Simulation summary

- clean W(110), bis(ethylcyclopentadienyl)ruthenium adsorbed on a full inhibitor layer of pyridine (bound by pyridine → C5H4N* + ½ H2; 4.7 per nm²), less one molecule per cell,, 1.48 nm² cell: optB88-vdW//r²SCAN+rVV10 (remark: not checked against measurements) molecular adsorption energy (negative if bound) -1.17 eV